Simulation summary

| Formula | Symmetry | Theory | Result |
|---|---|---|---|
| Sr2CdP2 | Cmc21 | r²SCAN+rVV10 shifted to the HSE06 gap | refractive index for 589 nm light polarised parallel to the a-axis 3.28; RI at 589 nm (along b) 3.39; real part of the refractive index for E ∥ c at 589 nm 3.36 |
| AlRu3La2 | P63/mmc | r²SCAN | ε_2^inter(0.5 eV) 82; ε_2^inter(0.75 eV) 61; ε_2^inter(1 eV) 55; ε_2^inter(1.25 eV) 47; ε_2^inter(1.5 eV) 34; ε_2^inter(2 eV) 27 |